First-principles data

Formula  Space group  Theory  Result
hexagonal GaNbPd  P-6m2  DFT (PBEsol)  computed band gap 0.00 eV
monoclinic Ge2SiSn  C2/m  r2SCAN meta-GGA  atomic volume 24.8 Å^3/atom